Computed values

* Ca3SnI8 (P3m1), -0.5% biaxial strain in the (0001) plane: HSE06@PBE calculated smallest direct gap 2.867 eV